Relaxed structures from a DFT study of Al on Hf's site next to Al on Hf's site in HfO2 (P21/c)

They can include metastable forms and reference structures, such as a clean host or a free molecule. Learned potentials proposed many of the starting structures, and made any amorphous part.

A periodic cell (Al2Hf46O96, charge -2), relaxed in HSE06:
144
Lattice="-4.2489 10.3633 -5.2169 4.2489 10.3633 5.2169 11.0918 -5.1816 -5.2374" pbc="T T T"
Al 7.939 5.401 -8.851
O 6.316 6.34 -8.091
O 6.64 8.964 -7.731
O 6.599 3.487 -7.515
O 8.511 6.039 -7.112
O 8.367 0.988 -7.03
O 3.424 6.063 -7.048
O 8.489 11.24 -7.047
Hf 5.199 4.877 -6.775
Hf 5.088 10.133 -6.765
Hf 7.337 7.498 -6.375
Hf 2.209 7.529 -6.318
Al 7.438 2.423 -6.153
O 8.952 -1.648 -5.998
O 3.891 3.5 -5.998
O 8.975 3.472 -5.995
O 9.016 8.647 -6.038
O -1.195 8.67 -6.011
O 3.891 8.661 -6.017
O 10.709 -3.734 -5.547
O 5.842 1.338 -5.445
O 10.844 1.284 -5.352
O 5.759 6.448 -5.403
O 10.855 6.435 -5.36
O 0.621 11.621 -5.355
O 5.738 11.63 -5.358
O 10.891 11.694 -5.412
O 0.629 6.434 -5.338
O 6.245 3.948 -5.057
O 1.108 9.109 -5.101
O 6.212 9.108 -5.123
O 8.062 1.741 -4.455
O 8.079 6.845 -4.484
O 2.948 6.878 -4.43
O -2.267 11.995 -4.436
O 2.943 12.063 -4.436
O 8.047 12.085 -4.435
Hf 9.816 -2.442 -4.162
Hf 4.699 2.806 -4.177
Hf 4.661 7.987 -4.155
Hf 9.759 2.812 -4.141
Hf -0.486 8.022 -4.121
Hf 9.756 7.99 -4.144
Hf -0.543 13.123 -4.137
Hf 4.658 13.167 -4.141
Hf 9.84 13.172 -4.077
Hf 6.918 0.234 -3.756
Hf 11.974 0.215 -3.722
Hf 1.752 5.392 -3.687
Hf 6.884 5.399 -3.711
Hf 11.987 5.396 -3.707
Hf 1.753 10.58 -3.702
Hf 6.888 10.579 -3.717
Hf 11.951 10.633 -3.697
Hf 6.912 15.758 -3.676
O 8.603 -0.885 -3.421
O 3.457 4.27 -3.39
O 8.587 4.298 -3.38
O 8.513 9.395 -3.397
O -1.668 9.498 -3.403
O 3.461 9.473 -3.405
O 8.6 14.63 -3.389
O 3.458 14.652 -3.4
O 10.239 11.46 -2.969
O 5.329 1.316 -2.774
O 5.316 6.506 -2.756
O 10.431 1.315 -2.741
O 0.184 6.532 -2.723
O 10.404 6.494 -2.746
O 0.194 11.695 -2.737
O 5.303 11.69 -2.743
O 5.319 16.861 -2.729
O 5.786 -1.349 -2.505
O 5.78 3.839 -2.48
O 10.909 3.844 -2.491
O 0.622 3.873 -2.487
O 0.661 9.035 -2.488
O 5.765 9.024 -2.495
O 10.891 8.986 -2.51
O 0.655 14.211 -2.492
O 5.777 14.207 -2.493
O 2.525 0.904 -1.847
O 7.633 0.886 -1.838
O 2.509 6.066 -1.818
O 7.632 6.073 -1.82
O 12.709 6.059 -1.831
O 7.615 11.241 -1.832
O 2.508 11.255 -1.819
O 2.507 16.447 -1.833
Hf 9.377 10.199 -1.554
Hf 4.231 -0.216 -1.546
Hf 4.21 4.942 -1.524
Hf -1.001 5.024 -1.507
Hf 9.344 4.968 -1.523
Hf -0.935 10.108 -1.514
Hf 4.218 10.149 -1.53
Hf -0.889 15.337 -1.519
Hf 4.215 15.331 -1.527
Hf 1.284 2.365 -1.102
Hf 6.444 2.368 -1.098
Hf 11.592 2.381 -1.076
Hf 1.318 7.555 -1.09
Hf 6.458 7.563 -1.094
Hf 11.548 7.56 -1.098
Hf 1.308 12.738 -1.09
Hf 6.457 12.736 -1.095
Hf 1.355 17.941 -1.093
O 3.001 3.475 -0.768
O 8.142 3.481 -0.789
O 13.31 3.476 -0.783
O 3.027 8.662 -0.788
O 8.146 8.669 -0.787
O 3.014 13.857 -0.782
O 4.88 6.433 -0.138
O 9.991 6.448 -0.12
O 4.881 11.63 -0.139
O 5.321 3.902 0.121
O 10.47 3.93 0.116
O 0.218 3.968 0.117
O 0.237 9.1 0.127
O 5.34 9.105 0.127
O 10.453 9.129 0.105
O 0.213 14.317 0.116
O 5.34 14.285 0.12
O 0.252 19.695 0.3
O 2.075 6.882 0.792
O 7.191 6.88 0.787
O 12.307 6.886 0.786
O 7.227 12.045 0.756
O 2.064 12.086 0.799
O 2.085 17.265 0.778
Hf 3.775 8.003 1.098
Hf 8.904 7.994 1.071
Hf 3.767 13.197 1.099
Hf 5.991 5.386 1.502
Hf 6.018 10.596 1.508
O 2.585 4.283 1.828
O 2.607 9.487 1.831
O 7.705 9.462 1.82
O 2.565 14.68 1.85
O 4.465 11.699 2.435
O 4.445 6.514 2.462
O 4.91 9.045 2.77
Hf 3.362 10.181 3.762

A periodic cell (Al2Hf46O96, charge -1, net moment 1 μB), relaxed in HSE06:
144
Lattice="-4.2489 10.3633 -5.2169 4.2489 10.3633 5.2169 11.0918 -5.1816 -5.2374" pbc="T T T"
Al 7.806 5.387 -9.205
O 6.436 6.171 -8.239
O 6.585 3.676 -7.68
O 6.64 8.797 -7.602
O 3.454 6.117 -7.078
O 8.49 11.246 -7.056
O 8.494 0.87 -7.049
Hf 5.228 5.01 -6.812
O 8.337 6.314 -6.814
Hf 5.132 10.082 -6.758
Hf 7.298 2.342 -6.321
Hf 2.207 7.54 -6.302
Al 7.355 7.772 -6.054
O 9.037 -1.714 -6.003
O 3.934 3.517 -6.022
O 8.996 3.481 -6.021
O -1.237 8.692 -5.992
O 3.883 8.686 -5.987
O 8.96 8.713 -5.965
O 10.821 -3.848 -5.518
O 5.835 6.562 -5.473
O 10.847 1.26 -5.357
O 10.81 6.453 -5.371
O 10.864 11.643 -5.364
O 5.754 1.26 -5.337
O 0.611 6.462 -5.329
O 0.626 11.617 -5.347
O 5.758 11.615 -5.348
O 6.234 3.974 -5.108
O 1.081 9.107 -5.088
O 6.275 9.111 -5.098
O -2.219 11.984 -4.472
O 8.068 1.705 -4.41
O 2.969 6.864 -4.448
O 8.029 6.99 -4.395
O 2.939 12.075 -4.432
O 8.077 12.08 -4.429
Hf 4.669 2.836 -4.156
Hf 4.684 7.981 -4.171
Hf 9.886 -2.49 -4.105
Hf 9.769 2.799 -4.143
Hf 9.765 8.005 -4.13
Hf -0.537 8.061 -4.11
Hf -0.529 13.129 -4.148
Hf 4.658 13.17 -4.148
Hf 9.804 13.193 -4.121
Hf 6.907 5.444 -3.757
Hf 6.928 0.188 -3.683
Hf 11.998 0.205 -3.71
Hf 1.743 5.419 -3.697
Hf 11.972 5.395 -3.729
Hf 1.758 10.584 -3.706
Hf 6.895 10.595 -3.702
Hf 11.988 10.572 -3.717
Hf 6.907 15.76 -3.694
O 8.645 -0.923 -3.413
O 3.446 4.288 -3.395
O 8.607 4.33 -3.437
O 3.457 9.467 -3.409
O 8.594 9.494 -3.378
O -1.817 9.6 -3.368
O 8.574 14.642 -3.416
O 3.466 14.667 -3.412
O 5.319 6.5 -2.778
O 10.418 11.612 -2.756
O 5.33 1.325 -2.738
O 10.438 1.286 -2.744
O 10.417 6.5 -2.741
O 0.186 6.552 -2.733
O 0.164 11.697 -2.732
O 5.319 11.702 -2.747
O 5.322 16.87 -2.718
O 5.791 -1.346 -2.492
O 5.784 3.846 -2.508
O 10.899 3.822 -2.511
O 0.658 3.857 -2.497
O 5.781 9.025 -2.506
O 10.919 9.008 -2.498
O 0.56 9.071 -2.493
O 0.658 14.207 -2.495
O 5.784 14.224 -2.502
O 2.527 0.889 -1.867
O 12.725 6.053 -1.856
O 7.645 0.856 -1.816
O 2.501 6.077 -1.824
O 7.623 6.052 -1.824
O 2.497 11.245 -1.83
O 7.632 11.248 -1.81
O 2.499 16.443 -1.816
Hf 4.23 -0.211 -1.543
Hf -0.902 4.945 -1.502
Hf 4.215 4.952 -1.54
Hf 9.342 4.97 -1.538
Hf 4.221 10.147 -1.545
Hf 9.348 10.143 -1.524
Hf -1.003 10.187 -1.541
Hf -0.917 15.307 -1.506
Hf 4.213 15.341 -1.53
Hf 1.325 2.355 -1.13
Hf 6.45 2.364 -1.11
Hf 11.573 2.372 -1.086
Hf 6.449 7.547 -1.105
Hf 1.297 7.571 -1.1
Hf 11.592 7.555 -1.081
Hf 1.31 12.736 -1.104
Hf 6.485 12.771 -1.102
Hf 1.314 17.935 -1.097
O 3.018 3.476 -0.787
O 8.16 3.464 -0.819
O 13.296 3.47 -0.81
O 8.155 8.64 -0.797
O 3.015 8.662 -0.806
O 3.025 13.837 -0.812
O 4.894 11.631 -0.157
O 4.875 6.437 -0.145
O 10.01 6.438 -0.118
O 5.331 3.909 0.109
O 10.472 3.923 0.1
O 0.217 9.116 0.103
O 5.342 9.102 0.096
O 10.477 9.097 0.117
O 0.236 14.293 0.113
O 5.344 14.303 0.105
O 0.265 19.582 0.144
O 0.254 3.923 0.154
O 2.064 6.873 0.778
O 7.186 6.88 0.784
O 12.357 6.865 0.778
O 2.058 12.072 0.775
O 7.209 12.086 0.773
O 2.054 17.284 0.808
Hf 3.778 7.988 1.072
Hf 8.907 7.974 1.077
Hf 3.784 13.17 1.059
Hf 5.988 5.383 1.51
Hf 6.024 10.586 1.479
O 2.592 4.275 1.834
O 2.592 9.476 1.795
O 7.725 9.467 1.803
O 2.608 14.659 1.812
O 4.464 11.689 2.416
O 4.435 6.515 2.472
O 4.916 9.029 2.709
Hf 3.355 10.16 3.681

A periodic cell (Al2Hf46O96), relaxed in HSE06:
144
Lattice="-4.2489 10.3633 -5.2169 4.2489 10.3633 5.2169 11.0918 -5.1816 -5.2374" pbc="T T T"
Hf 7.791 5.41 -9.012
O 6.207 6.386 -7.996
O 6.641 8.963 -7.738
O 6.634 3.135 -7.427
O 8.449 5.992 -7.056
O 8.462 11.207 -7.059
O 8.321 0.951 -6.999
O 3.433 5.98 -7.042
Hf 5.114 4.836 -6.777
Hf 5.092 10.125 -6.754
Hf 2.228 7.515 -6.321
Hf 7.304 7.517 -6.319
O 9.001 -1.696 -6.022
Al 7.499 2.323 -5.99
O 8.986 3.438 -5.977
O 3.882 3.47 -5.996
O 3.928 8.613 -6.038
O 9.018 8.627 -6.044
O -1.253 8.698 -5.99
O 10.874 -3.903 -5.391
O 5.865 1.277 -5.439
O 10.842 1.268 -5.355
O 5.748 6.413 -5.365
O 10.838 6.434 -5.351
O 0.63 11.619 -5.351
O 10.801 11.626 -5.366
O 0.636 6.439 -5.346
O 5.732 11.618 -5.347
O 6.269 3.919 -5.103
O 1.111 9.096 -5.114
O 6.232 9.111 -5.118
O 11.205 14.268 -5.03
O -2.167 12.067 -4.451
O 8.084 12.107 -4.491
Al 9.571 13.221 -4.479
O 8.078 1.719 -4.363
O 2.951 6.881 -4.432
O 8.053 6.917 -4.425
O 2.934 12.084 -4.422
Hf 9.781 -2.402 -4.156
Hf 4.699 2.796 -4.172
Hf 9.788 2.826 -4.125
Hf -0.446 7.993 -4.146
Hf 4.671 7.985 -4.144
Hf 9.766 8.028 -4.15
Hf -0.445 13.175 -4.138
Hf 4.651 13.173 -4.137
Hf 6.891 0.2 -3.714
Hf 11.991 0.201 -3.728
Hf 1.764 5.39 -3.693
Hf 6.881 5.394 -3.719
Hf 11.978 5.42 -3.714
Hf 1.756 10.578 -3.696
Hf 6.91 10.629 -3.732
Hf 11.956 10.709 -3.692
Hf 6.969 15.694 -3.71
O 8.749 14.594 -3.47
O 8.596 -0.9 -3.422
O 3.469 4.269 -3.408
O 8.608 4.338 -3.409
O -1.652 9.458 -3.392
O 3.476 9.483 -3.42
O 8.622 9.553 -3.413
O 3.471 14.673 -3.41
O 10.436 12.41 -3.042
O 5.325 1.313 -2.767
O 10.42 1.314 -2.741
O 0.181 6.525 -2.726
O 5.309 6.509 -2.736
O 10.429 6.582 -2.73
O 0.182 11.697 -2.729
O 5.312 11.696 -2.735
O 5.369 16.841 -2.733
O 5.784 -1.363 -2.488
O 5.794 3.837 -2.505
O 0.609 3.885 -2.498
O 10.899 3.867 -2.511
O 0.666 9.03 -2.496
O 5.796 9.03 -2.502
O 10.864 9.159 -2.472
O 0.67 14.217 -2.495
O 5.797 14.202 -2.505
O 7.616 0.839 -1.801
O 2.512 0.904 -1.833
O 2.507 6.054 -1.821
O 7.619 6.069 -1.812
O 12.723 6.081 -1.83
O 2.502 11.243 -1.811
O 7.63 11.268 -1.84
O 2.51 16.458 -1.823
Hf 4.216 -0.226 -1.535
Hf -0.991 5.033 -1.521
Hf 4.225 4.954 -1.539
Hf 9.328 4.98 -1.524
Hf -0.931 10.098 -1.5
Hf 4.222 10.149 -1.535
Hf 9.279 10.135 -1.457
Hf -0.902 15.332 -1.512
Hf 4.214 15.336 -1.538
Hf 1.315 2.413 -1.128
Hf 6.453 2.362 -1.102
Hf 11.531 2.356 -1.126
Hf 1.327 7.554 -1.095
Hf 6.423 7.551 -1.093
Hf 11.538 7.584 -1.096
Hf 1.307 12.741 -1.087
Hf 6.425 12.733 -1.085
Hf 1.279 17.93 -1.06
O 13.241 3.463 -0.889
O 3.035 3.478 -0.799
O 8.164 3.464 -0.812
O 3.045 8.642 -0.809
O 8.146 8.66 -0.78
O 3.028 13.846 -0.8
O 4.87 6.44 -0.121
O 10.004 6.433 -0.12
O 4.867 11.63 -0.117
O 0.223 3.93 0.106
O 5.357 3.923 0.106
O 10.477 3.914 0.103
O 0.246 9.109 0.116
O 5.348 9.108 0.12
O 10.445 9.084 0.139
O 0.23 14.314 0.134
O 5.343 14.287 0.115
O 2.063 6.899 0.798
O 7.193 6.885 0.785
O 12.318 6.877 0.771
O 7.232 12.029 0.759
O 2.051 12.113 0.807
O 2.097 17.257 0.765
Hf 8.912 7.95 1.113
Hf 3.774 8.001 1.087
Hf 3.751 13.212 1.09
Hf 6.002 5.409 1.524
Hf 6.011 10.59 1.521
O 2.608 4.294 1.798
O 2.612 9.524 1.787
O 7.715 9.459 1.819
O 2.546 14.746 1.811
O 4.433 6.526 2.491
O 4.443 11.726 2.473
O 4.902 9.05 2.753
Hf 3.336 10.163 3.7

A periodic cell (Al2Hf46O96, charge +1, net moment 1 μB), relaxed in HSE06:
144
Lattice="-4.2489 10.3633 -5.2169 4.2489 10.3633 5.2169 11.0918 -5.1816 -5.2374" pbc="T T T"
Al 7.545 5.522 -9.275
O 6.324 6.292 -8.167
O 6.586 3.714 -7.694
O 6.635 8.877 -7.622
O 3.455 6.121 -7.08
O 8.487 11.264 -7.073
O 8.489 0.866 -7.04
Hf 5.213 5.029 -6.812
Hf 5.092 10.136 -6.753
Hf 7.282 2.347 -6.336
Hf 2.233 7.557 -6.325
Al 7.265 7.912 -6.163
O 9.001 3.484 -6.076
O 8.314 6.289 -6.144
O 9.031 -1.726 -6.015
O 3.914 3.52 -6.018
O 3.899 8.686 -5.989
O -1.252 8.749 -5.902
O 8.916 8.744 -5.932
O 10.843 -3.884 -5.453
O 10.843 1.264 -5.362
O 5.866 6.583 -5.387
O 10.889 11.649 -5.356
O 5.74 1.25 -5.34
O 0.602 6.487 -5.317
O 10.901 6.474 -5.333
O 0.615 11.622 -5.323
O 5.738 11.623 -5.345
O 6.212 3.945 -5.123
O 1.119 9.105 -5.106
O 6.275 9.107 -5.097
O 8.31 6.62 -4.721
O 2.963 6.855 -4.454
O 8.057 1.706 -4.437
O -2.228 11.96 -4.396
O 8.082 12.04 -4.45
O 2.934 12.071 -4.435
Hf 4.645 2.808 -4.168
Hf -0.407 7.928 -4.173
Hf 9.811 -2.444 -4.105
Hf 9.751 2.787 -4.148
Hf 4.663 7.976 -4.149
Hf 9.841 8.049 -4.147
Hf -0.521 13.134 -4.121
Hf 4.65 13.182 -4.144
Hf 9.782 13.188 -4.119
Hf 6.894 0.206 -3.697
Hf 11.986 0.207 -3.713
Hf 1.78 5.383 -3.687
Hf 6.831 5.361 -3.744
Hf 12.002 5.411 -3.705
Hf 1.749 10.587 -3.705
Hf 6.886 10.593 -3.698
Hf 12.008 10.6 -3.702
Hf 6.893 15.754 -3.703
O 8.617 -0.895 -3.408
O 3.452 4.258 -3.366
O 8.554 4.262 -3.415
O 3.431 9.462 -3.401
O 8.562 14.64 -3.41
O 3.442 14.651 -3.374
O 8.524 9.355 -3.344
O -2.071 9.881 -3.217
O 5.3 6.483 -2.757
O 10.43 6.527 -2.753
O 10.407 11.622 -2.755
O 5.315 1.337 -2.728
O 10.424 1.305 -2.748
O 0.219 6.504 -2.727
O 0.116 11.674 -2.696
O 5.313 11.695 -2.746
O 5.325 16.871 -2.711
O 5.791 -1.333 -2.501
O 0.67 3.838 -2.489
O 10.882 3.844 -2.519
O 5.799 3.869 -2.511
O 0.462 9.05 -2.536
O 5.756 9.019 -2.505
O 10.922 9.033 -2.515
O 0.649 14.199 -2.487
O 5.776 14.221 -2.511
O 7.701 6.202 -2.005
O 2.529 0.906 -1.855
O 7.635 0.892 -1.826
O 2.513 6.069 -1.814
O 12.729 6.055 -1.841
O 2.48 11.242 -1.832
O 7.645 11.258 -1.843
O 2.513 16.485 -1.803
Hf 9.332 4.979 -1.564
Hf 4.224 -0.205 -1.533
Hf -0.904 4.941 -1.502
Hf 4.209 4.95 -1.511
Hf 4.212 10.148 -1.536
Hf 9.335 10.13 -1.525
Hf -0.928 15.331 -1.512
Hf 4.214 15.339 -1.54
Hf -0.924 10.218 -1.401
Hf 1.325 2.361 -1.119
Hf 6.439 2.379 -1.093
Hf 11.559 2.38 -1.091
Hf 1.303 7.553 -1.099
Hf 6.448 7.557 -1.108
Hf 11.571 7.556 -1.087
Hf 1.352 12.753 -1.097
Hf 6.478 12.763 -1.11
Hf 1.317 17.964 -1.071
O 3.005 3.467 -0.753
O 8.112 3.537 -0.785
O 13.273 3.466 -0.808
O 2.994 8.669 -0.804
O 3.036 13.853 -0.795
O 8.114 8.692 -0.745
O 4.879 6.442 -0.136
O 9.991 6.437 -0.132
O 4.886 11.635 -0.147
O 5.319 3.915 0.121
O 10.462 3.92 0.093
O 0.212 9.136 0.099
O 5.328 9.1 0.102
O 10.466 9.095 0.105
O 0.231 14.307 0.118
O 5.356 14.317 0.099
O 0.217 19.585 0.148
O 0.239 3.916 0.154
O 7.215 6.825 0.735
O 2.061 6.867 0.764
O 12.319 6.879 0.772
O 2.092 12.087 0.794
O 7.207 12.054 0.758
O 2.057 17.361 0.87
Hf 3.775 7.978 1.072
Hf 8.899 7.974 1.079
Hf 3.804 13.173 1.073
Hf 5.986 5.392 1.523
Hf 6.013 10.576 1.497
O 2.593 9.465 1.805
O 2.625 14.686 1.804
O 2.573 4.263 1.852
O 7.689 9.425 1.856
O 4.458 11.684 2.447
O 4.429 6.509 2.481
O 4.913 9.023 2.722
Hf 3.342 10.141 3.679

A periodic cell (Al2Hf46O96, charge +2, net moment 2 μB), relaxed in HSE06:
144
Lattice="-4.2489 10.3633 -5.2169 4.2489 10.3633 5.2169 11.0918 -5.1816 -5.2374" pbc="T T T"
O 7.075 4.712 -10.08
Al 7.83 5.339 -8.404
O 6.325 6.492 -8.073
O 6.738 3.891 -7.765
O 6.615 9.055 -7.683
O 3.414 6.104 -7.069
O 8.511 11.253 -7.077
O 8.47 0.86 -7.046
O 8.506 6.054 -6.909
Hf 5.093 4.972 -6.77
Hf 5.079 10.187 -6.711
Hf 7.31 2.388 -6.321
Hf 2.19 7.567 -6.312
Hf 7.314 7.594 -6.296
O 9.05 3.43 -6.05
O 9.076 -1.765 -6.015
O 3.908 3.481 -6.024
O -1.256 8.685 -6.002
O 3.899 8.675 -6.018
O 9.02 8.682 -6.014
O 5.749 6.456 -5.385
O 10.872 11.731 -5.389
O 10.865 1.153 -5.338
O 5.738 1.261 -5.342
O 0.606 6.459 -5.342
O 10.855 6.454 -5.348
O 0.598 11.635 -5.325
O 5.784 11.647 -5.343
O 6.226 3.931 -5.139
O 1.079 9.119 -5.115
O 6.211 9.124 -5.09
O 8.052 1.71 -4.439
O 2.939 6.898 -4.443
O 8.033 6.952 -4.39
O -2.362 11.964 -4.354
O 2.936 12.081 -4.432
O 8.068 12.11 -4.437
Hf 9.702 13.175 -4.161
Hf 9.698 -2.334 -4.056
Hf 4.638 2.81 -4.148
Hf 9.757 2.794 -4.144
Hf -0.513 8.047 -4.121
Hf 4.648 7.994 -4.141
Hf 9.767 8.014 -4.139
Hf -0.392 13.178 -4.116
Hf 4.666 13.165 -4.147
Hf 6.847 0.229 -3.713
Hf 11.981 0.179 -3.701
Hf 1.742 5.423 -3.719
Hf 6.885 5.406 -3.721
Hf 11.951 5.413 -3.749
Hf 1.768 10.575 -3.701
Hf 6.87 10.581 -3.682
Hf 11.977 10.607 -3.721
Hf 6.871 15.76 -3.711
O 8.573 -0.866 -3.396
O 3.453 4.299 -3.416
O 8.605 4.315 -3.439
O 3.475 9.493 -3.412
O 8.604 9.522 -3.418
O -1.703 9.577 -3.382
O 3.498 14.669 -3.425
O 8.585 14.657 -3.401
O 5.306 6.509 -2.752
O 5.293 1.332 -2.729
O 10.441 1.341 -2.732
O 0.169 6.537 -2.729
O 10.432 6.521 -2.736
O 0.186 11.709 -2.725
O 5.303 11.697 -2.722
O 10.417 11.728 -2.749
O 5.323 16.88 -2.736
O 5.777 -1.325 -2.511
O 5.783 3.848 -2.518
O 0.675 3.881 -2.495
O 10.909 3.854 -2.517
O 0.655 9.035 -2.509
O 5.787 9.039 -2.485
O 10.922 9.028 -2.517
O 0.682 14.212 -2.527
O 5.806 14.211 -2.505
O 12.789 5.998 -1.88
O 2.498 0.88 -1.76
O 7.615 0.892 -1.829
O 2.496 6.043 -1.834
O 7.617 6.051 -1.822
O 2.486 11.223 -1.804
O 7.632 11.252 -1.818
O 2.528 16.421 -1.846
Hf 4.217 4.974 -1.563
Hf 4.22 -0.215 -1.529
Hf -0.925 4.962 -1.547
Hf 9.336 4.97 -1.536
Hf -0.854 10.142 -1.492
Hf 4.207 10.138 -1.512
Hf 9.352 10.146 -1.531
Hf -0.882 15.339 -1.534
Hf 4.255 15.321 -1.533
Hf 1.35 2.422 -1.176
Hf 1.382 17.871 -1.177
Hf 6.446 2.379 -1.105
Hf 11.6 2.415 -1.129
Hf 1.32 7.53 -1.096
Hf 11.607 7.504 -1.13
Hf 6.452 7.559 -1.101
Hf 1.343 12.75 -1.091
Hf 6.442 12.727 -1.079
O 3.028 3.432 -0.79
O 8.159 3.468 -0.814
O 13.418 3.491 -0.848
O 3.046 8.601 -0.834
O 8.159 8.663 -0.803
O 3.047 13.836 -0.824
O 4.891 6.426 -0.149
O 10.017 6.441 -0.13
O 4.859 11.613 -0.105
O 5.338 3.916 0.101
O 10.492 3.924 0.089
O 0.238 9.079 0.105
O 10.492 9.101 0.098
O 0.235 14.347 0.091
O 5.351 14.295 0.104
O 0.267 3.703 0.172
O 5.334 9.094 0.159
O 2.082 6.828 0.771
O 12.357 6.845 0.751
O 7.202 6.896 0.778
O 2.057 12.106 0.79
O 7.164 12.066 0.819
O 2.017 17.337 0.787
Hf 3.774 7.947 1.065
Hf 8.909 8.002 1.069
Hf 3.778 13.168 1.075
Hf 6.043 5.387 1.471
Hf 5.956 10.573 1.565
O 2.548 9.448 1.702
O 2.57 4.201 1.834
O 7.672 9.459 1.84
O 2.608 14.701 1.785
O 4.473 6.478 2.444
O 4.427 11.742 2.512
O 4.744 9.048 2.846
Al 3.084 9.975 3.323
O 4.002 10.812 4.814

A periodic cell (Al2Hf46O96, charge +2, net moment 2 μB), relaxed in HSE06:
144
Lattice="-4.2489 10.3633 -5.2169 4.2489 10.3633 5.2169 11.0918 -5.1816 -5.2374" pbc="T T T"
Al 7.581 5.527 -9.314
O 6.366 6.3 -8.188
O 6.601 3.716 -7.689
O 6.64 8.876 -7.626
O 8.495 11.271 -7.079
O 8.488 0.866 -7.036
O 3.478 6.089 -7.049
Hf 5.311 5.127 -6.86
Hf 5.102 10.14 -6.749
Hf 7.29 2.347 -6.333
Hf 2.239 7.553 -6.317
Al 7.281 7.937 -6.156
O 8.992 3.494 -6.064
O 8.315 6.295 -6.146
O 9.031 -1.725 -6.01
O 3.854 3.552 -6.048
O 3.91 8.677 -5.999
O -1.255 8.747 -5.895
O 8.92 8.756 -5.92
O 10.853 -3.881 -5.463
O 10.835 1.264 -5.358
O 5.89 6.614 -5.405
O 10.89 11.651 -5.358
O 5.716 1.275 -5.341
O 0.604 6.472 -5.311
O 10.901 6.475 -5.331
O 0.621 11.611 -5.321
O 5.741 11.632 -5.338
O 6.148 3.954 -5.134
O 1.122 9.091 -5.107
O 6.28 9.126 -5.097
O 8.315 6.616 -4.72
O 2.964 6.859 -4.451
O 8.091 12.038 -4.457
O 8.043 1.711 -4.432
O -2.212 11.963 -4.423
O 2.936 12.069 -4.426
Hf -0.41 7.922 -4.168
Hf 4.666 7.979 -4.153
Hf 4.647 13.185 -4.152
Hf 9.821 -2.428 -4.125
Hf 4.673 2.749 -4.103
Hf 9.751 2.786 -4.144
Hf 9.843 8.051 -4.142
Hf -0.515 13.136 -4.13
Hf 9.792 13.185 -4.122
Hf 6.911 0.191 -3.69
Hf 11.991 0.206 -3.711
Hf 1.774 5.382 -3.697
Hf 6.835 5.355 -3.75
Hf 12.001 5.408 -3.705
Hf 1.739 10.582 -3.704
Hf 6.892 10.602 -3.702
Hf 12.005 10.6 -3.702
Hf 6.903 15.742 -3.696
O 8.627 -0.892 -3.413
O 3.471 4.258 -3.446
O 8.543 4.255 -3.41
O 3.423 9.452 -3.405
O 8.574 14.625 -3.367
O 3.445 14.656 -3.379
O 8.519 9.365 -3.332
O -2.063 9.871 -3.222
O 5.304 6.474 -2.774
O 10.411 11.626 -2.752
O 5.318 1.323 -2.717
O 10.425 1.304 -2.744
O 0.215 6.5 -2.724
O 10.43 6.527 -2.75
O 0.11 11.676 -2.698
O 5.294 11.675 -2.737
O 5.35 16.86 -2.706
O 5.796 -1.34 -2.5
O 0.672 3.842 -2.5
O 5.797 3.848 -2.512
O 10.878 3.846 -2.52
O 0.46 9.046 -2.536
O 5.757 9.017 -2.506
O 10.917 9.034 -2.509
O 0.656 14.2 -2.489
O 5.767 14.195 -2.513
O 7.7 6.202 -2.01
O 2.541 0.905 -1.865
O 7.636 0.883 -1.819
O 2.514 6.052 -1.831
O 12.733 6.059 -1.843
O 2.468 11.228 -1.829
O 7.666 11.334 -1.848
O 2.519 16.486 -1.808
Hf 9.334 4.984 -1.564
Hf 4.225 -0.223 -1.523
Hf -0.902 4.944 -1.502
Hf 4.217 4.957 -1.524
Hf 4.183 10.11 -1.541
Hf 9.337 10.135 -1.524
Hf -0.922 15.332 -1.515
Hf 4.209 15.34 -1.546
Hf -0.921 10.219 -1.398
Hf 1.335 2.364 -1.135
Hf 6.448 2.373 -1.075
Hf 11.565 2.384 -1.092
Hf 1.295 7.54 -1.1
Hf 6.453 7.558 -1.109
Hf 11.572 7.552 -1.086
Hf 6.337 12.69 -1.122
Hf 1.35 12.752 -1.098
Hf 1.319 17.961 -1.073
O 3.023 3.465 -0.783
O 8.115 3.536 -0.78
O 13.27 3.48 -0.794
O 2.987 8.646 -0.806
O 3.047 13.843 -0.797
O 8.108 8.712 -0.738
O 4.883 6.433 -0.148
O 9.997 6.442 -0.129
O 4.85 11.606 -0.146
O 0.247 3.919 0.143
O 5.324 3.914 0.116
O 10.469 3.927 0.097
O 0.21 9.131 0.098
O 5.323 9.089 0.101
O 10.468 9.107 0.104
O 0.234 14.306 0.121
O 5.374 14.294 0.087
O 0.223 19.585 0.145
O 7.222 6.824 0.73
O 7.199 12.052 0.736
O 2.064 6.855 0.755
O 12.333 6.867 0.784
O 2.088 12.089 0.798
O 2.057 17.355 0.869
Hf 3.773 7.97 1.074
Hf 8.905 7.97 1.078
Hf 3.788 13.174 1.086
Hf 5.988 5.39 1.517
Hf 6.019 10.56 1.504
O 2.591 9.458 1.804
O 2.622 14.685 1.808
O 2.575 4.256 1.851
O 7.693 9.414 1.864
O 4.466 11.684 2.443
O 4.433 6.506 2.477
O 4.914 9.022 2.723
Hf 3.343 10.143 3.675
